Calculated properties

Crystal & Symmetry & Functional & Result \\
\hline
Mg2MnVO6 & P1 & r2SCAN+U & main component Vzz of the EFG tensor at Mn -4.03 ×10²¹ V/m²; asymmetry parameter of the electric field gradient at Mn 0.29; modulus of the manganese nuclear quadrupole coupling e²Qq/h 32.2 MHz; highest nuclear quadrupole resonance frequency of manganese 9.50 MHz; main component Vzz of the EFG tensor at V -6.59 ×10²¹ V/m²; asymmetry parameter of the electric field gradient at V 0.18 \\
Al2Cu2Pd2TiMg & P-4m2 & r²SCAN & main component Vzz of the EFG tensor at Mg -0.03 ×10²¹ V/m²; main component Vzz of the EFG tensor at Ti -0.96 ×10²¹ V/m²; asymmetry parameter of the electric field gradient at Ti 0.00; modulus of the titanium nuclear quadrupole coupling e²Qq/h 5.74 MHz; highest nuclear quadrupole resonance frequency of titanium 1.23 MHz; main component Vzz of the EFG tensor at Pd -1.94 ×10²¹ V/m² \\
Ga6Mg2Y & P6/mmm & r²SCAN & main component Vzz of the EFG tensor at Y -1.33 ×10²¹ V/m²; asymmetry parameter of the electric field gradient at Y 0.00; main component Vzz of the EFG tensor at Mg -0.15 ×10²¹ V/m²; asymmetry parameter of the electric field gradient at Mg 0.00; modulus of the magnesium nuclear quadrupole coupling e²Qq/h 0.736 MHz; highest nuclear quadrupole resonance frequency of magnesium 0.221 MHz \\
SrMgIn2Al & I-4m2 & r²SCAN & main component Vzz of the EFG tensor at Sr 2.15 ×10²¹ V/m²; asymmetry parameter of the electric field gradient at Sr 0.00; modulus of the strontium nuclear quadrupole coupling e²Qq/h 15.8 MHz; highest nuclear quadrupole resonance frequency of strontium 2.64 MHz; main component Vzz of the EFG tensor at Mg -1.07 ×10²¹ V/m²; asymmetry parameter of the electric field gradient at Mg 0.00 \\